formula	functional	remark	log10 of the forward rate coefficient in s⁻¹ at 200 °C	log10 of the forward rate coefficient in s⁻¹ at 300 °C	log10 of the forward rate coefficient in s⁻¹ at 400 °C
reaction IrCp(CO)2* → IrCp(CO)* + CO* on Ir(111)	harmonic transition-state theory on rev-vdW-DF2	this method missed its lab check on barriers; an adsorbate's ring lies on the surface, and has nearly left its metal	9.5	10.2	10.7